First-principles data

r²SCAN run on AgLaN (space group P4/nmm) finished: c-axis resistivity scaling figure of merit (ρ_0λ) = 37.85 10⁻¹⁶ Ω m²
r²SCAN run on CaNbP (space group P4/nmm), on the lattice of CaZrP finished: c-axis resistivity scaling figure of merit (ρ_0λ) = 27.81 10⁻¹⁶ Ω m²
r²SCAN run on SrYRu2Si2 (space group P4mm), on the lattice of LaYRu2Si2 finished: c-axis resistivity scaling figure of merit (ρ_0λ) = 20.94 10⁻¹⁶ Ω m²
GGA-PBEsol run on Ag3Cd (space group P-6m2) finished: c-axis resistivity scaling figure of merit (ρ_0λ) = 9.060 10⁻¹⁶ Ω m²
r²SCAN run on AlTa4 (space group I4/m) finished: c-axis resistivity scaling figure of merit (ρ_0λ) = 12.88 10⁻¹⁶ Ω m²
r²SCAN run on V2Pd (space group P4/nmm) finished: c-axis resistivity scaling figure of merit (ρ_0λ) = 24.40 10⁻¹⁶ Ω m²
r²SCAN run on NaSrBa2 (space group P4mm) finished: c-axis resistivity scaling figure of merit (ρ_0λ) = 63.09 10⁻¹⁶ Ω m²
GGA-PBEsol run on Al4CuAg (space group P3m1) finished: c-axis resistivity scaling figure of merit (ρ_0λ) = 9.049 10⁻¹⁶ Ω m², Hill-averaged Poisson ratio = 0.302, aggregate compressional wave velocity V_P = 5.623 km/s, polycrystalline transverse sound velocity = 2.995 km/s, elastic-constant Debye temperature T_D = 400.7 K
GGA-PBEsol run on Al2InAu3 (space group P4/mmm) finished: c-axis resistivity scaling figure of merit (ρ_0λ) = 7.490 10⁻¹⁶ Ω m²
r²SCAN run on Pd2CaPSi (space group I4mm), on the lattice of CaPd2PAs finished: c-axis resistivity scaling figure of merit (ρ_0λ) = 11.79 10⁻¹⁶ Ω m²
GGA-PBEsol run on Cu4Mo (space group I4/m), on the lattice of MoNi4 finished: c-axis resistivity scaling figure of merit (ρ_0λ) = 10.15 10⁻¹⁶ Ω m²
r²SCAN run on Y3RuAu2 (space group P4/mmm) finished: c-axis resistivity scaling figure of merit (ρ_0λ) = 12.34 10⁻¹⁶ Ω m²
GGA-PBEsol run on SnZnCa2N (space group P4/mmm), on the lattice of Ca2MgSnN finished: c-axis resistivity scaling figure of merit (ρ_0λ) = 10.64 10⁻¹⁶ Ω m²
r2SCAN+D3(BJ)-ATM run on GaRh2B2 (space group I4/mmm) finished: c-axis resistivity scaling figure of merit (ρ_0λ) = 37.71 10⁻¹⁶ Ω m²
r²SCAN run on ZrCd3 (space group P4/mmm) (remark: doubtful) finished: c-axis resistivity scaling figure of merit (ρ_0λ) = 18.19 10⁻¹⁶ Ω m²
GGA-PBEsol run on BaAl2PtSi (space group I4mm), on the lattice of BaMg2PtSi finished: c-axis resistivity scaling figure of merit (ρ_0λ) = 22.93 10⁻¹⁶ Ω m²